Computed values

1. ordered ZrTiSi0.25Ge0.75 (space group I4mm, no. 107): PET-OMAD-S (machine-learned potential) bulk modulus 119 GPa
2. Ga2STe2 (space group Imm2, no. 44): r2SCAN bulk modulus 26 GPa
3. BaMgCu (space group P4/nmm, no. 129): PBEsol bulk modulus 19 GPa
4. CuLa2N2 (space group I4/mmm): PET-MAD-S 1.6 (machine-learned potential) bulk modulus 105 GPa
5. BeCd3Te4 (space group I-42m, no. 121): r2SCAN bulk modulus 45 GPa
6. LiZrIrGe (space group F-43m): PBEsol bulk modulus 162 GPa
7. CsAg2Br3 (space group Immm, no. 71): PBEsol bulk modulus 26 GPa
8. CuGaSn (space group F-43m, no. 216): r2SCAN bulk modulus 79 GPa
9. ReMo3S4Se2Te2 (space group P3m1, no. 156): r2SCAN+D3(BJ) bulk modulus 53 GPa
10. Sc2CuAgSn2S6 (space group Cm, no. 8): PBEsol bulk modulus 42 GPa
11. HfTiMoCo (space group P4mm): PBEsol bulk modulus 176 GPa
12. Sn3PbO8 (space group Pm, no. 6): SevenNet-0 (machine-learned potential) bulk modulus 98 GPa